MS-B86bl run on TaRh2 (Cmcm, No. 63) finished: near-Fermi-level density of states (DOS, window half-width ≈ 0.2 eV) = 0.626 states/eV per atom
DFT (PBEsol) run on NbZr3 (Pmm2) finished: near-Fermi-level density of states (DOS, window half-width ≈ 0.2 eV) = 1.177 states/eV per atom, average band velocity magnitude at EF = 3.450 10⁵ m/s, Drude plasma energy ħω_p averaged over directions = 4.861 eV, direction-averaged ρλ = 9.513 10⁻¹⁶ Ω m²